First-principles data

| compound | symmetry | case | method | remark | result | expt. |
|---|---|---|---|---|---|---|
| Co$_3$Pd$_3$Si$_2$Ge | Pm, #6 | +4.5% shear strain between [001] and [010] | optB88-vdW | - | net spin moment 0.20 μB/atom | - |
| Nb3Ni20C6 | Fm-3m | - | DFT (PBE) | - | volume 10.0 Å^3/atom | - |
| TiSiO$_4$ | I4$_1$md, #109 | +1.5% biaxial strain in the (100) plane | GLLB-SC | doubtful | effective mass of electrons 3.23 m₀ | - |
| Nb$_5$Si$_3$ | I4/mcm, #140 | +3% biaxial strain in the (001) plane, other dimensions held | DFT (PBEsol) | - | D(E) averaged from about 0.4 eV below to about 0.4 eV above E$_F$ 0.457 states/eV per atom; ΔE vs. the undeformed cell 41.01 meV per atom; average of the two in-plane principal stresses (tension taken as positive) 13.18 GPa | - |
| InAl2As2Sb | Imm2 | - | HSE06 hybrid DFT | - | calculated bandgap energy 1.08 eV | - |
| Hg2STe | R3m | - | DFT (PBE) | - | compression modulus 39 GPa | - |
| CdZn3S4 | P3m1 | -2.4% uniaxial strain along [1-100] | PET-OMat-S (machine-learned potential) | - | volume 21.4 Å^3/atom | - |
| InScYN$_3$ | Pm, #6 | - | DFT (PBE) | - | calculated bandgap energy 1.22 eV | - |
| AgIn | C2/m | - | optB88-vdW | doubtful: it includes the strain energy of another functional's geometry | total energy with respect to the R$\bar{3}$m-ordered phase -4.057 meV per atom | - |
| CdGa2S4 | Fd-3m | - | optB88-vdW | - | compression modulus 73 GPa | - |
| ZnHg$_4$S$_2$Se$_3$ | Imm2, #44 | - | AM05 | - | formation enthalpy -0.36 eV per atom | - |
| B2 MnPd | Pm-3m | -2% uniaxial strain along [001] | DFT (PBEsol) | - | net spin moment 0.00 μB/atom | - |
| Mn$_2$PCl | P3m1, #156 | spins ferromagnetic | DFT-LDA | - | D(E) averaged from about 0.2 eV below to about 0.2 eV above E$_F$ 0.721 states/eV per atom; average v$_F$ 1.283 10⁵ m/s; spin polarisation of the electronic states near the Fermi level -72.51 %; maximum spin magnetic moment on a single atom 3.540 μ_B | - |
| Al$_3$Ni$_3$WTi | R3m, #160 | - | DFT (PBEsol) | - | unit-cell edge length a 4.144 Å; c lattice constant 21.17 Å; density 7.732 g/cc; mean nearest-neighbour distance 2.468 Å | - |
| ScSb$_3$SeTe$_5$ | Pm, #6 | - | PET-OMat-S+D3(BJ) (machine-learned potential) | - | lowest zone-centre optic mode frequency (negative when imaginary) 43.21 cm^-1 | - |
| BaSnO3 | Pm-3m | on the lattice of SrSnO3 | rSCAN | - | lowest zone-centre optic mode frequency (negative when imaginary) 156.4 cm^-1 | - |
| ordered InP$_{0.5}$As$_{0.5}$ | P3m1, #156 | - | DFT-LDA | doubtful: the gap is so narrow that the bands may be crossed or inverted | calculated bandgap energy 0.11 eV | - |
| Mg5ZnO6 | C2/m | +1.2% biaxial strain in the (001) plane | PET-OMAD-S (machine-learned potential) | - | volume 9.6 Å^3/atom | - |
| calcite-type VBO3 | R-3c | -2.4% biaxial strain in the (0001) plane | PET-OMat-S (machine-learned potential) | - | ΔE vs. the undeformed cell 12.58 meV per atom; average of the two in-plane principal stresses (tension taken as positive) -9.441 GPa | - |
| SnTiBa$_2$O$_6$ | P4/mmm, #123 | - | MACE-MPA-0 (machine-learned potential) | - | elastic tensor component C$_{44}$ 92.22 GPa; ν$_H$ 0.244; isotropic aggregate V$_P$ 6.407 km s⁻¹; polycrystalline transverse sound velocity 3.730 km s⁻¹; θ$_D$ from the mean sound velocity 513.1 K | - |
| Co | Fm-3m | - | DFT (PBE) | - | net spin moment 1.60 μB/atom | saturation moment per atom = 1.7 μB (close-packed cubic) |
| NaSbSTe | Pmm2, #25 | - | DFT (PBE) | - | volume 27.3 Å^3/atom | - |
| Sr2ZrSnO6 | Amm2 | - | DFT-LDA | doubtful | directional harmonic mean hole mass ⟨1/m$_h$*⟩⁻¹ 1.341 m₀ | - |
| ordered KCl$_{0.5}$Br$_{0.5}$ | R$\bar{3}$m, #166 | +1.5% biaxial strain in the (0001) plane | PET-OMat-S (machine-learned potential) | - | ΔE vs. the undeformed cell 1.142 meV per atom; average of the two in-plane principal stresses (tension taken as positive) 0.340 GPa | - |